orthorhombic AcScS3 in No. 62; r2SCAN+rVV10; bulk modulus K: 80 GPa
orthorhombic RhMoO4 in No. 65; r2SCAN+U; net spin moment: 0.0 Bohr magnetons per atom
ScNiB3 in Cmcm, (010) surface; RPBE; adsorption energy of atomic hydrogen at the GGA-RPBE level: -0.63 eV
trigonal Ba3Ga4O6(AsO4)2 in No. 150; r²SCAN; calculated band gap: 3.2 eV
hexagonal Ir6In2PbB3 in No. 189, (0001) surface, slab: large; r²SCAN; DFT-r2SCAN adsorption energy of atomic hydrogen: -0.44 eV; DFT-r2SCAN adsorption energy of atomic sulfur: -1.78 eV; E_ads(H) − E_ads(S) (r2SCAN): 1.35 eV
BaSc2Se4 in Cmcm; r²SCAN; bulk modulus K: 60 GPa
trigonal In2Ti6N7 in No. 164, neutral vacancy on the In sublattice, In-rich; r²SCAN; E_f: 0.4 eV
orthorhombic Mg2HgS3 in No. 36, (110) surface; r2SCAN+rVV10; surface energy: 0.5 J/m^2